## Mg2ZnS3 (Cmc21), temperature: 300
r2SCAN+rVV10 results
highest principal lattice thermal conductivity (LTC) at room temperature from an r2SCAN phonon BTE calculation: 15.50 W m-1 K-1
isotopically pure average lattice thermal conductivity at room temperature (r2SCAN, BTE): 14.46 W m-1 K-1
four-phonon scattering fraction for heat-carrying modes at room temperature from the Boltzmann transport equation with r2SCAN: 9.0 %
cutoff MFP giving half of the total lattice thermal conductivity at room temperature by the BTE with the r2SCAN meta-GGA: 95.0 nm
κL along a at room temperature (BTE, r2SCAN): 12.62 W m-1 K-1
lattice contribution to the thermal conductivity along b at room temperature (Boltzmann transport, r2SCAN meta-GGA): 13.53 W m-1 K-1

## SrGa4Se7 (Pmn21)
r2SCAN+rVV10 results
highest principal lattice thermal conductivity (LTC) at room temperature from an r2SCAN phonon BTE calculation: 1.22 W m-1 K-1

## antiperovskite Sr3GeO (Pnma)
r2SCAN results
highest principal lattice thermal conductivity (LTC) at room temperature from an r2SCAN phonon BTE calculation: 2.08 W m-1 K-1

## ZrOSe (P213)
r2SCAN results
highest principal lattice thermal conductivity (LTC) at room temperature from an r2SCAN phonon BTE calculation: 8.09 W m-1 K-1

## Sr3(BO3)2 (R-3c)
r2SCAN results
highest principal lattice thermal conductivity (LTC) at room temperature from an r2SCAN phonon BTE calculation: 1.41 W m-1 K-1

## CdInSbTe (Pmn21), temperature: 300
r2SCAN+rVV10 results
highest principal lattice thermal conductivity (LTC) at room temperature from an r2SCAN phonon BTE calculation: 5.10 W m-1 K-1
isotopically pure average lattice thermal conductivity at room temperature (r2SCAN, BTE): 4.67 W m-1 K-1
four-phonon scattering fraction for heat-carrying modes at room temperature from the Boltzmann transport equation with r2SCAN: 23.8 %
cutoff MFP giving half of the total lattice thermal conductivity at room temperature by the BTE with the r2SCAN meta-GGA: 179.0 nm
κL along a at room temperature (BTE, r2SCAN): 5.10 W m-1 K-1
lattice contribution to the thermal conductivity along b at room temperature (Boltzmann transport, r2SCAN meta-GGA): 4.11 W m-1 K-1

## NaSb (P21/c)
r2SCAN results
highest principal lattice thermal conductivity (LTC) at room temperature from an r2SCAN phonon BTE calculation: 1.05 W m-1 K-1

## K3Y(BO3)2 (Pnnm)
r2SCAN results
highest principal lattice thermal conductivity (LTC) at room temperature from an r2SCAN phonon BTE calculation: 1.19 W m-1 K-1

## Cd2Sn2AsP3 (C2)
r2SCAN results
highest principal lattice thermal conductivity (LTC) at room temperature from an r2SCAN phonon BTE calculation: 13.07 W m-1 K-1
relative increase in r²SCAN κ_lat at room temperature on removing phonon-isotope scattering: 2.4 %

## AlSiP (P3m1), temperature: 300
r2SCAN results
highest principal lattice thermal conductivity (LTC) at room temperature from an r2SCAN phonon BTE calculation: 96.45 W m-1 K-1
isotopically pure average lattice thermal conductivity at room temperature (r2SCAN, BTE): 93.44 W m-1 K-1
four-phonon scattering fraction for heat-carrying modes at room temperature from the Boltzmann transport equation with r2SCAN: 7.5 %
cutoff MFP giving half of the total lattice thermal conductivity at room temperature by the BTE with the r2SCAN meta-GGA: 240.7 nm
κL along a at room temperature (BTE, r2SCAN): 96.45 W m-1 K-1
lattice contribution to the thermal conductivity along b at room temperature (Boltzmann transport, r2SCAN meta-GGA): 96.45 W m-1 K-1

## ZnBeSe2 (I-42d)
r2SCAN results
highest principal lattice thermal conductivity (LTC) at room temperature from an r2SCAN phonon BTE calculation: 18.07 W m-1 K-1
relative increase in r²SCAN κ_lat at room temperature on removing phonon-isotope scattering: 7.09 %

## 1:2 ordered perovskite Ba3MgNb2O9
r2SCAN results
highest principal lattice thermal conductivity (LTC) at room temperature from an r2SCAN phonon BTE calculation: 5.31 W m-1 K-1